DFT results

Compound & Symmetry & System & Theory & Distance from Sn to In (the 4 nearest In) [Å] \\
\hline
zinc-blende InAs & F-43m & Sn on As's site, charge -1 & PBEsol & 2.71 \\